Crystal; Symmetry; Functional; Calculated electronic band gap [eV]; lab value
Rb2Be2BrCl5; Cm; DD-RSH-CAM; 8.5; -
Zr4RhGa; I422; LDA; 0.0; -
TiIr; Cmcm; HSE06; 0.0; TiIr (phase not stated): band gap 0 eV (a metal, no gap)
Mg3ZnCd; Imm2; LAK; 0.0; -